DFT results

In the lab, bulk VC0.5 (alloy, orthorhombic, Pbcn) shows a band gap of 0 eV (a metal, no gap). According to PBE, zeta-Fe2N-type CV₂ (010) (11.5 Å slab) has a computed energy gap of 0.00 eV.

According to PBEsol, Pb₃S₅Sn₂ (010) (C2/m) (11.7 Å slab) has a surface formation energy of 0.17 J/m².

At the MACE-MPA-0 (machine-learned potential) level, AuGaTe₂ (112̄0) (R3m) (4.4 Å slab) shows a surface formation energy of 0.09 J/m².

At the rigid-ion Morse (force field) level, ordered Ba₀.₂Sr₀.₈O (Immm) shows a min. optical phonon freq. at Γ (imag. as negative) of 79.27 cm^-1.